Calculated properties

r²SCAN+D3(BJ) run on Zn4HfSn3O12 in P-1 (remark: doubtful: it includes the strain energy of another functional's geometry) finished: mixing enthalpy with respect to Pnma ZnHfO3 and Pnma ZnSnO3 = 0.031 meV per atom
r2SCAN run on Zn2HfSnO6 in P2_1/c (remark: doubtful: the cell and its end members may not have kept one structure) finished: mixing enthalpy with respect to Pnma ZnHfO3 and Pnma ZnSnO3 = 0.319 meV per atom